DFT results

When Si diffusion along the Σ19 (116)[1-10] symmetric tilt grain boundary in bcc W is calculated with DFT (r2SCAN) (remark: this method missed its lab check), the excess energy of Si on a substitutional site over the most favorable Si configuration there is 0.00 eV, the ΔE(Si_W–V_W) vs. the lowest-energy Si configuration there is 0.94 eV and the relative stability of the Si interstitial/interstitialcy (energy above the lowest-energy Si state there) is 0.45 eV.